With r2SCAN+D3(BJ), we obtain for InGaAlAs3(010) (space group #44) (6.2 Å thick) an ionization potential of 5.2 eV.
Calculations on gallium arsenide(110) (6.0 Å thick) with HSE06 yield an ionization potential of 5.4 eV. Experiment gives it an ionisation energy of 5.56 eV (single crystal, (110) face, cleaved surface, photoelectric yield).
With PBE+D3(BJ), we obtain for a 2D form of Pt4Se3S3Te2 (remark: doubtful) an ionization potential of 4.8 eV.
With PBE, we obtain for tantalum pentoxide(010) (space group #59) (13.1 Å thick) an ionization potential of 5.6 eV.